Crystal; Symmetry; System; Functional; Result
Ba2Pd(PO4)2; C2/m; electrons; HSE06 with spin–orbit coupling; "(S²σ/τ)_max at T = 300 K 19 ×10¹⁰ W/(m K² s); (S²σ/τ)_max at T = 600 K 26 ×10¹⁰ W/(m K² s); (S²σ/τ)_max at T = 900 K 30 ×10¹⁰ W/(m K² s)"
K2SiAs2; Ibam; hole carriers; r2SCAN with spin–orbit coupling; "(S²σ/τ)_max at T = 300 K 9.4 ×10¹⁰ W/(m K² s); (S²σ/τ)_max at T = 600 K 21 ×10¹⁰ W/(m K² s); (S²σ/τ)_max at T = 900 K 27 ×10¹⁰ W/(m K² s)"
SnSe3; P21/m; hole carriers; HSE06 with spin–orbit coupling; "(S²σ/τ)_max at T = 300 K 3.4 ×10¹⁰ W/(m K² s); (S²σ/τ)_max at T = 600 K 9.3 ×10¹⁰ W/(m K² s); (S²σ/τ)_max at T = 900 K 13 ×10¹⁰ W/(m K² s)"
Ag2CdZn3Ga2S8; P1; hole carriers; HSE06 with spin–orbit coupling; maximum PF/τ at 300 K with a Seebeck coefficient of at least 100 μV/K in magnitude 8.9 ×10¹⁰ W/(m K² s)